Formula & Symmetry & System & Theory & Remark & Result \\
\hline
hexagonal MoRu$_7$ & #187 & - & DFT-HSE06 & - & calculated band gap E$_g$ 0.00 eV \\
tetragonal BaPdCuGa$_2$ & #129 & - & DFT-PBEsol & - & formation enthalpy -0.46 eV atom⁻¹ \\
monoclinic InAl$_3$P$_3$As & #5 & neutral vacant Al site (next to 1 As and 3 P), 48-atom cell & DFT (LDA) & - & total spin moment per cell 0.991 μB; maximum local spin moment 0.109 μB \\
monoclinic AgAuNi$_6$In$_2$ & #8 & - & SevenNet-0 (machine-learned potential) & - & transverse wave speed c$_T$ in a polycrystalline solid 1.623 km/s; Debye temperature (elastic) 225.6 K \\
Ba3ScHf2O9 & P-3m1 & neutral Hf vacancy, 30-atom cell, from the pure elements & SCAN+rVV10 & doubtful: it includes the strain energy of another functional's geometry & formation energy 19.31 eV \\
orthorhombic RbCuMnTe$_2$ & #22 & - & PBEsol+DMFT & - & maximum long-time d-shell magnetic moment in the paramagnetic phase 4.764 μB; largest instantaneous d-shell magnetic moment 4.790 μB \\
Ca3Cu2Mn2As4 & P-3m1 & Bi substituting for As (3-fold site), 1 in 12 & PBEsol+DMFT & - & maximum long-time d-shell magnetic moment in the paramagnetic phase 3.917 μB; largest instantaneous d-shell magnetic moment 4.012 μB \\
orthorhombic CaPdNiAl$_5$ & #44 & - & DFT-PBEsol & without LO-TO splitting & highest-frequency Γ mode without LO–TO splitting 430 1/cm \\
rhombohedral In$_3$GaP$_2$As$_2$ & #160 & Sb substitutional on As (site 3 of 4), 1 in 12 & DFT (LDA) & doubtful: it includes the strain energy of another functional's geometry & ΔE$_{sub}$ 0.59 eV \\
cubic BaYB$_{12}$ & #225 & neutral vacant Y site, 56-atom cell, from the pure elements & DFT-PBEsol & - & formation energy 4.29 eV \\
monoclinic InNbO$_4$ & #13 & Ag substitutional on In, 25% Ag & DFT-HSE06 & doubtful: the cells may be in different spin or electronic states, so their differences needn't come from the stated change & total spin moment per cell 2 μB \\
B2 CoGa & - & As substitutional on Co, 1 in 16 & DFT-r2SCAN & - & DOS within ~0.4 eV of E$_F$ 0.411 states/eV per atom; spin polarization near the Fermi level 3.07 %; total spin moment per cell 10.31 μB; maximum local spin moment 1.020 μB \\
rhombohedral Mn$_6$Si$_3$Ge & #160 & - & DFT-PBEsol & - & atomic volume 12.5 Å³/atom \\
cubic Ba$_6$ZrS$_8$ & #225 & neutral vacant Ba site, 30-atom cell & DFT-r2SCAN & - & average nearest-neighbor outward relaxation at the defect site 0.114 Å; displacement d$_{max}$ of the most displaced host atom 0.177 Å \\
Zn8SeTe7 & Pmm2 & - & PET-OMat-S (machine-learned potential) & - & atomic volume 28.8 Å³/atom \\
Pt2B & P63/mmc & - & DFT-PBEsol & - & calculated band gap E$_g$ 0.00 eV \\
monoclinic Pt$_5$B$_2$ & #15 & - & DFT-r2SCAN & - & DOS within ~0.4 eV of E$_F$ 0.348 states/eV per atom \\
Sc6Si2C & Fm-3m & (111) surface, 20.0 Å film & HSE12s & - & work function 3.77 eV \\
monoclinic Pt$_3$Ni$_7$ & #12 & (110) slab, 14.0 Å film & MEAM (force field) & - & surface energy 1.98 J m-2 \\
tetragonal Hf$_2$Ge & #140 & Cr substitutional on Ge, 1 in 8 & DFT-PBEsol & - & ΔE$_{sub}$ 3.23 eV \\
tetragonal Zr$_2$InAl & #123 & (110) slab, 4.3 Å film & DFT-r2SCAN & - & work function 3.68 eV \\
trigonal LaAlWO$_6$ & #149 & Ti substitutional on La, 1 in 6 & BLYP & - & total spin moment per cell 1 μB; maximum local spin moment 0.626 μB \\
Cu2V2O7 & Fdd2 & (010) surface, 5.1 Å film & r2SCAN+D3(BJ) & not the ground state & surface energy 0.64 J m-2 \\
Ti2HgBr4 & C2/m & (010) surface, 5.2 Å film & DFT-HSE06 & - & calculated band gap E$_g$ 1.36 eV \\